Simulation summary

Within r2SCAN, TcZrO₄ (space group I4̄m2) is found to have an average volume per atom of 13.3 Å3/atom.